Calculated properties

formula & symmetry & system & functional & remark & ε(0) & experimental value \\
\hline
rhombohedral FrInSe2 & R-3m & - & DFT (r2SCAN) & - & 15.1 & - \\
zinc-blende ZnS & F-43m & +2% uniaxial strain along [001] & PBEsol+U+D3(BJ)-ATM & - & 8.5 & unstrained ZnS (sphalerite, F-43m): static permittivity = 8.3 (mineral) \\
monoclinic ZnCd2C3N6 & C2/m & +1% biaxial strain in the (010) plane & DFT (PBEsol) & - & 15.6 & - \\
rhombohedral Ca2LaTaO6 & R-3 & - & DFT (r2SCAN) & - & 28.8 & Ca(La0.5Ta0.5)O3 (alloy, perovskite, P21/c): static permittivity = 23 (ceramic, microwave frequency) \\
wurtz-stannite Ag2ZnSiS4 & - & -1% biaxial strain in the (001) plane & DFT (PBEsol) & - & 9.2 & - \\
monoclinic SrNb2Se6 & C2/m & - & DFT (r2SCAN) & doubtful & 25.2 & - \\
orthorhombic Li2CdCl2Br2 & Cmmm & - & DFT (PBEsol) & - & 17.2 & - \\
trigonal Mg2CdZn3O6 & P3m1 & +0.8% biaxial strain in the (10-10) plane & DFT (PBEsol) & doubtful & 21.0 & - \\
orthorhombic Zn2InPN4 & Pmn21 & - & DFT (PBEsol) & - & 11.3 & - \\
rhombohedral lead hafnate & R3c & - & DFT (PBEsol) & - & 74.1 & PbHfO3 (perovskite): static permittivity = 100 \\
Bi2SiO5 & Cmc21 & -1% uniaxial strain along [100] & DFT (r2SCAN) & - & 34.7 & unstrained Bi2SiO5 (orthorhombic, Cmc21): static permittivity = 30 \\
triclinic In2P2S2TeSe5 & P1 & - & DFT (r2SCAN) & - & 9.7 & - \\
orthorhombic SrCdO2 & Pnma & on the lattice of SrZnO2 & r²SCAN+D3(BJ)-ATM & - & 11.4 & - \\
tetragonal NaCdAsO4 & I-4 & - & r²SCAN+D4 & - & 5.6 & - \\
Ra2ZrSnO6 & Fm-3m & +2% biaxial strain in the (001) plane, other dimensions held & DFT (r2SCAN) & - & 27.8 & - \\
rhombohedral In3Al4P7 & R3m & +1.2% uniaxial strain along [1-100] & DFT (PBEsol) & - & 11.8 & - \\
fergusonite lanthanum niobate & - & -1.2% biaxial strain in the (001) plane & DFT (PBEsol) & - & 22.8 & unstrained LaNbO4 (C2/c): static permittivity = 19.3 (ceramic, at microwave frequency) \\
orthorhombic Sr4SSe3 & Pmmm & - & DFT (r2SCAN) & - & 10.7 & - \\
orthorhombic RbSc2Cl7 & Cmmm & - & DFT (PBEsol) & - & 13.5 & - \\
monoclinic Be2ZnSe3 & Cc & +3.6% biaxial strain in the (001) plane, other dimensions held & DFT (r2SCAN) & - & 9.0 & - \\
cubic LiLuPdSn & F-43m & - & SG4 & doubtful & 26.4 & - \\
rhombohedral Ge5SnN8 & R-3m & - & DFT (PBEsol) & - & 16.7 & - \\
Mg2CdZnO4 & P-4m2 & -0.5% uniaxial strain along [001] & DFT (r2SCAN) & - & 7.5 & - \\
Sn2TaNbO7 & Cm & +3% uniaxial strain along [001], other dimensions held & DFT (PBEsol) & - & 32.2 & - \\